compound  symmetry  system  functional  remark  result
InAlPSb  P3m1  -  PET-OMAD-S (machine-learned potential)  -  shear modulus (Hill average) 23.86 GPa; Young's modulus (Hill average) 62.75 GPa; elastic constant C11 85.00 GPa; elastic constant C12 43.21 GPa; elastic constant C13 35.27 GPa; elastic constant C33 112.7 GPa
Cr7V(100) surface  I4/mmm, no. 139  10.0 Å film  vdW-DF2  -  density of states within about 0.2 eV of the Fermi level 0.916 states/eV per atom
CdNa2GeSe4  I-4, no. 82  Sb_Ge, 1 in 4  DFT (r2SCAN)  -  substitution energy 1.22 eV
SrAs2O6  P63/mcm  -  DFT-PBEsol  -  volume 12.5 Å³/atom
V2Pd3S8  -  P_S (3-fold site) in a sheet, 3.12% P  DFT (r2SCAN)  doubtful: the cells may differ in a second way, such as a distortion that only some of them made, so their differences needn't come from the stated change  net spin moment of the cell 1 μB
CaPd2SiP  I4mm  (100) surface, 4.1 Å film  hybrid DFT (HSE06)  -  density of states within about 0.2 eV of the Fermi level 0.382 states/eV per atom
Al4Ni2RhIr  -  (11-20)-oriented slab, about 8 Å thick ({110} on the underlying cubic axes), with Ga for the outermost Al  DFT (r2SCAN)  -  density of states within about 0.2 eV of the Fermi level 0.402 states/eV per atom
KIrF6  R-3m  (11-20) surface, 15.2 Å film  r2SCAN+rVV10  -  surface energy 0.20 J/m2
W5V2  -  (001)-oriented slab, about 14 Å thick ({310} on the underlying cubic axes), with Mo for the outermost W  DFT-PBEsol  -  calculated band gap 0.00 eV
AgIrRu6  P4/mmm, no. 123  O_i^0, 32-atom cell  AM05  -  density of states within about 0.4 eV of the Fermi level 1.108 states/eV per atom
sodalite-type Al6Ca4O13  -  In_Ca, 1 in 8  hybrid DFT (HSE06)  doubtful: it includes the strain energy of another functional's geometry  substitution energy 4.69 eV
InPd3Ti2  P-3m1, no. 164  Zn_Pd (next to 1 In, 6 Pd and 7 Ti), 1 in 18  BEEF-vdW  -  substitution energy 0.42 eV
TiP2S6  R3  sheet, 2 layers  HSE06+D3  -  calculated band gap 2.32 eV
Au3Pt  Pmm2, no. 25  V_Au^0 (site 1 of 3), 32-atom cell  vdW-DF-C09  -  density of states within about 0.4 eV of the Fermi level 0.452 states/eV per atom
Ti3Hf3C2N4  P3m1, no. 156  Nb_Hf (site 2 of 3), 1 in 12  r2SCAN+SOC  -  substitution energy 1.28 eV
La4Te2SeS  P2/m, no. 10  Cl_Se, 1 in 4  optB88-vdW  doubtful: the average over energy may be far from the value at the Fermi level itself, and can even change the other way  density of states within about 0.4 eV of the Fermi level 0.479 states/eV per atom